First-principles data

Within DFT (r2SCAN), CeHfO4(1 1 2) surface in I41/a is found to have a γ_surf of 0.97 J/m².